{"formula": "ScCsSe2O8", "sg": "P-3m1", "xc": "DD-RSH-CAM", "calculated minimum direct band gap [eV]": 8.729, "median optical excitation energy [eV]": 15.43}
{"formula": "chalcopyrite MgSiP2", "measured": "band gap = 2.03 eV (chalcopyrite)", "xc": "QSGW", "calculated minimum direct band gap [eV]": 2.248}
{"formula": "Zn3SeTe2", "sg": "C222", "case": "(001) in-plane biaxial strain of +1.5%", "xc": "HSE06", "calculated minimum direct band gap [eV]": 0.993, "orientationally averaged effective hole mass (harmonic average) [m0]": 0.278, "elastic strain energy [meV/atom]": 2.882, "mean biaxial stress (tension positive) [GPa]": 1.364}
{"formula": "Sr4N2FI", "sg": "R-3m", "xc": "LDA", "calculated minimum direct band gap [eV]": 1.531}
{"formula": "CdSiP2", "sg": "I-42d", "case": "-2.4% [110] uniaxial strain, lateral dimensions fixed", "measured": "unstrained CdSiP2 (chalcopyrite, I-42d): smallest direct gap = 2.75 eV (300 K, A, B, C transitions unresolved, electroreflectance)", "xc": "GLLB-SC", "calculated minimum direct band gap [eV]": 2.302}
{"formula": "Mg2Pb3S3Se2", "sg": "Imm2", "xc": "r2SCAN", "calculated minimum direct band gap [eV]": 1.047}
{"formula": "Pb2Mg2SSe3", "sg": "P4mm", "case": "(110) in-plane biaxial strain of +1.5%", "xc": "M06-SX", "calculated minimum direct band gap [eV]": 1.778}
{"formula": "AgScSeS", "sg": "R3m", "xc": "HSEsol", "calculated minimum direct band gap [eV]": 2.672, "orientationally averaged effective hole mass (harmonic average) [m0]": 0.318}